Crystal & Case & Theory & Magnetic moment within the Cl's atomic spheres (at 65.68 fs) [μB] & Magnetic moment within the Cl's atomic spheres (at 77.68 fs) [μB] & Magnetic moment within the Cl's atomic spheres (at 89.68 fs) [μB] & Magnetic moment within the Cl's atomic spheres (at 101.68 fs) [μB] \\
\hline
aminated monoclinic HfO2(001), with 3.8 bridging NH2 and 3.8 bridging OH per nm², then modified (added HCl: 1.9 per nm²) & recoil ejection of Cl from the surface, kick along the outward normal to the Cl atom, which has 2 Cl-Hf bonds to the surface and lies 0.96 Å below the highest atom, 1.06 nm² cell at 0 K, one trajectory after a recoil of 6.975 eV & r2SCAN molecular dynamics & 0.00 & 0.00 & 0.00 & 0.00 \\